DFT results

Compound; Symmetry; Case; Functional; Result
orthorhombic CsLuTi2O6; Amm2, orthorhombic; P = 3 GPa; r2SCAN; "longest distance from Cs to its first shell of neighbours 3.060 Å; change in volume -3.047 %"
orthorhombic ordered W0.5Mo0.5; Imma, orthorhombic; relaxed from Imma; EAM (force field); volume 15.9 Å³/atom